Computed values

Calculations on ReO3-type CaF6Zr with WC yield a calculated minimum direct energy gap of 7.018 eV.